Q: What does DFT (LDA) give for the point defect Si$_\text{C}$ in Y$_2$CS (R-3m, rhombohedral) (1-in-7 replacement) (remark: doubtful: it includes the strain energy of another functional's geometry)?
A: The substitution energy is 0.53 eV.

Task: estimate the SevenNet-l3i5 (machine-learned potential) result for the point defect P$_\text{Te}$ (site 1 of 2) in In$_4$BiTe$_3$ (I4/mmm, tetragonal) (1-in-12 replacement).
Answer: substitution energy 0.67 eV

Task: estimate the DFT-r2SCAN result for the point defect Mg$_\text{Sc}$ in Sc$_4$Rh$_7$Ge$_6$ (Im-3m, cubic) (1-in-8 replacement).
Answer: substitution energy 1.54 eV

Q: What does r2SCAN+rVV10 give for the point defect Mo$_\text{Sn}$ (3-fold site) in Sn$_3$O$_4$ (P2$_1$/c, monoclinic) (1-in-12 replacement)?
A: The substitution energy is 2.93 eV.

Q: What does DFT-PBEsol give for the point defect O$_\text{B}$ in hexagonal TaB$_2$ (1-in-16 replacement) (remark: doubtful)?
A: The substitution energy is 0.91 eV.

Task: estimate the DFT-PBEsol result for the point defect Hf$_\text{Ti}$ in A15 Ti$_3$Ir (1-in-24 replacement).
Answer: substitution energy 0.30 eV

Task: estimate the DFT-r2SCAN result for Zr substituting for Sc in Sc2RuBi (P4/mmm) (1 in 16).
Answer: substitution energy 0.45 eV

Task: estimate the SevenNet-l3i5 (machine-learned potential) result for Bi substituting for Sn (site 2 of 3) in Sn3PtS3Se5 (P3m1) (1 in 9) (remark: doubtful: it includes the strain energy of another functional's geometry).
Answer: substitution energy 0.60 eV

Task: estimate the DFT (LDA) result for P substituting for Se in Cd5Se2Te3 (Cm) (1 in 6) (remark: doubtful: it includes the strain energy of another functional's geometry).
Answer: substitution energy 1.76 eV

Task: estimate the N12 result for the point defect Nb$_\text{Ta}$ in a sheet of Ta$_2$CS$_2$ (1-in-14 replacement) (remark: doubtful: it includes the strain energy of another functional's geometry).
Answer: substitution energy 0.06 eV

Task: estimate the PET-OMAD-S (machine-learned potential) result for the point defect P$_\text{Se}$ in 2H-NbSe$_2$ (1-in-36 replacement) (remark: doubtful: it includes the strain energy of another functional's geometry).
Answer: substitution energy 1.54 eV

Task: estimate the DFT-HSE06 result for Pt substituting for Rh in RhPd7 (Fm-3m) (1 in 4).
Answer: substitution energy -0.52 eV

Q: What does DFT-HSE06 give for As substituting for Cu in Cu2HgSnS4 (I-42m) (1 in 8)?
A: The substitution energy is 3.03 eV.

Q: What does DFT-HSE06 give for Cd substituting for In (4-fold site) in Au2CuIn2Sn (P-4m2) (1 in 8) (remark: doubtful: it includes the strain energy of another functional's geometry)?
A: The substitution energy is 0.29 eV.

Task: estimate the DFT-PBEsol result for the point defect Cu$_\text{Co}$ in YTi$_2$Co$_2$ (I4/mmm, tetragonal) (1-in-10 replacement).
Answer: substitution energy 0.69 eV

Q: What does r2SCAN+rVV10 give for the point defect Sn$_\text{Pd}$ in PdCuGaO$_4$ (Imma, orthorhombic) (1-in-4 replacement)?
A: The substitution energy is -3.14 eV.

Q: What does MACE-MPA-0 (machine-learned potential) give for the point defect Gd$_\text{La}$ (site 1 of 2) in cubic La$_2$O$_3$ (Ia-3, cubic) (1-in-16 replacement)?
A: The substitution energy is 0.07 eV.

Q: What does DFT-r2SCAN give for the point defect Br$_\text{S}$ in PdBiS (P2$_1$3, cubic) (1-in-8 replacement)?
A: The substitution energy is 0.17 eV.

Task: estimate the HSE06+D3(BJ) result for the point defect Br$_\text{S}$ (site 1 of 4) in Bi$_5$SbS$_4$Te$_5$ (P3m1, trigonal) (1-in-12 replacement) (remark: doubtful: it includes the strain energy of another functional's geometry).
Answer: substitution energy 0.09 eV

Q: What does DFT-r2SCAN give for the point defect Hf$_\text{Ti}$ in TiRhCuSn (F-43m, cubic) (1-in-8 replacement)?
A: The substitution energy is -0.13 eV.

Task: estimate the DFT-HSE06 result for the point defect Cd$_\text{In}$ in Zr$_5$InPb$_3$ (P6$_3$/mcm, hexagonal) (1-in-4 replacement).
Answer: substitution energy 0.48 eV

Q: What does optPBE-vdW give for Pb substituting for Y in YScAl2N4 (R3m) (1 in 4) (remark: doubtful: it includes the strain energy of another functional's geometry)?
A: The substitution energy is 6.07 eV.

Q: What does vdW-DF-cx give for W substituting for Nb in Mg3Nb6O11 (P-3m1) (1 in 12) (remark: doubtful: it includes the strain energy of another functional's geometry)?
A: The substitution energy is 1.59 eV.

Task: estimate the DFT-PBEsol result for the point defect Rh$_\text{Cu}$ in delafossite YCuO$_2$ (R-3m, rhombohedral) (1-in-7 replacement).
Answer: substitution energy 2.28 eV

Task: estimate the SevenNet-l3i5+D3(BJ) (machine-learned potential) result for the point defect Mn$_\text{Si}$ in orthorhombic SiSe$_2$ (Ibam, orthorhombic) (1-in-12 replacement).
Answer: substitution energy 0.80 eV

Task: estimate the rVV10 result for the point defect P$_\text{Se}$ (site 1 of 4) in TaMoS$_2$Se$_2$ (P3m1, trigonal) (1-in-12 replacement).
Answer: substitution energy 1.17 eV

Q: What does SevenNet-l3i5 (machine-learned potential) give for the point defect Zr$_\text{Hf}$ in Hf$_2$NbMo$_3$ (R-3m, rhombohedral) (1-in-8 replacement)?
A: The substitution energy is 0.06 eV.

Q: What does PET-MAD-S 1.6 (machine-learned potential) give for the point defect Ba$_\text{Sr}$ in Sr$_2$MgPd$_3$Ge$_4$ (C222, orthorhombic) (1-in-6 replacement)?
A: The substitution energy is 0.19 eV.

Task: estimate the DFT-PBEsol result for Pt substituting for Al in B2 PdAl (Pm-3m) (1 in 16) (remark: doubtful).
Answer: substitution energy 0.57 eV

Q: What does DFT-r2SCAN give for the point defect Y$_\text{V}$ in CV$_2$ (P-3m1, trigonal) (1-in-18 replacement)?
A: The substitution energy is 3.03 eV.

Q: What does BEEF-vdW give for the point defect Au$_\text{Ru}$ in Ta$_2$Ru (P-3m1, trigonal) (1-in-12 replacement)?
A: The substitution energy is 1.86 eV.

Q: What does SCAN+rVV10 give for the point defect In$_\text{V}$ in VIr$_3$ (Pm-3m, cubic) (1-in-8 replacement) (remark: doubtful: it includes the strain energy of another functional's geometry)?
A: The substitution energy is 2.59 eV.